Calculations on the (100) surface of W2TeI2 [Cmcm] with r²SCAN+rVV10 yield an ionization potential of 4.2 eV.

With r²SCAN, we obtain for the (20-1) surface of HfSn3O8 [P2/m] an ionization potential of 7.8 eV.